{"compound": "Cs₂CaU₂O₇", "space_group": "No. 139", "method": "r²SCAN+U", "electron density of states mass [m_e]": 11, "effective density of conduction states at 300 K [per cm³]": 9.3e+20, "distance to the next conduction band of its spin [eV]": 0.00, "hole density of states mass [m_e]": 39, "effective density of valence states at 300 K [per cm³]": 6.2e+21, "distance to the next valence band of its spin [eV]": 0.00}
{"compound": "FeAl₂SnO₆", "space_group": "No. 1", "method": "r²SCAN+U", "electron density of states mass [m_e]": 0.39, "effective density of conduction states at 300 K [per cm³]": 6.1e+18, "distance to the next conduction band of its spin [eV]": 1.42, "hole mass [m_e]": 41, "hole density of states mass [m_e]": 23, "effective density of valence states at 300 K [per cm³]": 2.8e+21}